Calculated properties

Task: estimate the PBEsol on HSE06 geometries result for C on O's site next to C on O's site in monoclinic ZrO2 (P21/c) (charge -1, spin 1/2, on the O site with 4 Zr at a mean 2.21 Å and the O site with 3 Zr at a mean 2.09 Å, about C1 symmetry, nucleus: Zr with 6 O at 2.11 to 2.21 Å and 1 C at 2.41 Å, 2.95 Å from the atom with the most spin) (remark: hardly checked against measurements for such a metal; this charge is never the stable one; the orbital term is left out, and may be large; the isotropic part lacks core polarization).
Answer: anisotropic component (A∥ − A_iso)/2 of the ⁹¹Zr hyperfine tensor -5.94 MHz

Task: estimate the LAK on r²SCAN geometries result for an O atom (bonded to 1 In, 1 Ga and 1 Zn; 2.74 Å from the defect) at an O vacancy holding one H (charge -1; as H on metal; the missing O was bonded to 1 In, 1 Ga and 1 Zn; nearest metals Zn at 1.5 Å, In at 2.1 Å, Ga at 2.5 Å, Zn at 3.3 Å and Zn at 3.4 Å) in amorphous In-Ga-Zn oxide (In:Ga:Zn = 5:1:3) (remark: such values missed their lab check; a learned potential made the glass; it may ionize in a larger cell; metals trap two of the electrons, and in HSE06 such forms are almost never as stable as charge +1).
Answer: C_Q(¹⁷O) 4.18 MHz

Task: estimate the HSE06 ΔSCF on r²SCAN+rVV10 geometries result for a C atom (in C12H31MoN4; bonded to 3 H and C; one of 6 alike) of reacted Mo(NtBu)2(NMe2)2 (turned into C12H31MoN4 (with H from the slab, on O)) on amorphous Al₂O₃ bearing 7.2 OH groups per square nanometer (coverage 0.45 × 10¹⁴ cm⁻²) (remark: its lab check passed, but had no case like this; one small patch, and a learned potential made the glass; the surface is metastable, as it has a lower form; other products may be lower).
Answer: C 1s binding energy (referenced to the vacuum level of the adsorbate-free surface, calibrated to one measured line) 290.45 eV

Q: What does r²SCAN+rVV10//rev-vdW-DF2 give for SiCl₂CH₃ adspecies on the Si termination of Mo₅Si₃(110) (remark: the same calculation in rev-vdW-DF2 missed its lab check)?
A: The formation energy relative to CH₄(g), SiH₄(g), HCl(g) and H₂(g) is -2.58 eV.